Simulation summary

[r²SCAN on r²SCAN+rVV10 geometries] SiO2 (amorphous), reaction Si-O + H2S → Si-SH + H-O of one molecule with one Si-O bond, a single typical 1.61 Å bond between the attacked Si (bound to 4 O) and the leaving O (bound to 2 Si, bond angle 158°) (remark: barely checked against measurements; a learned potential made the glass; probably about 0.2 eV too low, to judge by coupled cluster on molecules): E_TS (vs. free gas + empty glass) = 2.35 eV, ΔE‡ relative to the molecule's lowest minimum beside the bond = 2.42 eV